Calculated properties

the reaction CH3CH2I* → CH2CH2I* + H* on Rh(111) precovered with 2.5 Me-amd per nm², 1.57 nm² cell, Me-amd: N,N'-dimethylacetamidinate | harmonic transition-state theory on rev-vdW-DF2 (remark: this method missed its lab check on clean surfaces' barriers; may be too fast, as any rise to the separated fragments isn't counted; a reactant or product has no intact minimum) | log10(kf/s⁻¹) at 200 °C: 3.4 | log10(kf/s⁻¹) at 300 °C: 5.0 | log10(kf/s⁻¹) at 400 °C: 6.2 | log10 of the reactive sticking coefficient at 300 °C, neglecting site blocking by the layer: -2.4